Calculated properties

| crystal | functional | remark | interstitial F migration energy along [310] [eV] | interstitial F migration energy along [1̄30] [eV] |
|---|---|---|---|---|
| F diffusion along the Σ5 (001) twist grain boundary in bcc Mo | RPBE | the same calculation in r2SCAN missed its lab check | 0.61 | 0.61 |